Within transition-state theory on rev-vdW-DF2//r2SCAN+rVV10, the reaction Mo(CO)6 → Mo(CO)5* + CO at a full inhibitor layer of ethanethiol (bound by EtSH + OH* → C2H5S* + H2O; 4.5 per nm²) on amorphous Al2O3 surface with an OH density of 7.2 nm⁻² (10 Pa gas pressure, 1.11 nm² cell) (remark: not checked against measurements; from a constrained structure, not a true saddle; one patch of a glass that a learned potential made; the slab has a lower form; with estimated vibrations) is found to have a log10 of the first-order rate constant for reaction of the adsorbed species, in s⁻¹, at 250 °C of -14.7.